DFT results

We ran rev-vdW-DF2 on CH3CHOH adsorbed on Mo(110) precovered with 3.6 PF3 per nm² (1.12 nm² cell) and found that its O-H bond length within the adsorbate is 0.98 Å.